Simulation summary

compound & space group & functional & ΔE$_{f}$ [eV per atom] \\
\hline
V2SiB2 & P-6m2 & r²SCAN & -0.67 \\
C$_{3}$H$_{4}$OSe & P$\bar{1}$ & r²SCAN+rVV10 & -0.09 \\
Li5AuSb2 & R-3m & r²SCAN+rVV10 & -0.60 \\
KNi4Se3 & P4/mmm & r²SCAN & -0.42 \\